Computed values

When rhombohedral Ag3 Ga1 O3 [R32, rhombohedral] is calculated with WC, the density of states N(E) averaged over approximately E_F ± 0.2 eV is 0.624 states/eV per atom.
When SnGe7 [Amm2] (+2% uniaxial strain along [100], other dimensions held) is calculated with optB88-vdW, the density of states N(E) averaged over approximately E_F ± 0.2 eV is 0.062 states/eV per atom, the E_strain is 2.865 meV atom⁻¹ and the uniaxial stress (+ tensile, − compressive) is 1.780 GPa.